Task: estimate the r2SCAN result for Al4 Ir1 Ni2 Ru1 (space group No. 166).
Answer: volume-normalized absorption cross section of a small nanosphere in water (400–700 nm) 21 μm²/μm³ and volume-normalized absorption cross section of a small nanosphere in water (700–1350 nm) 7.1 μm²/μm³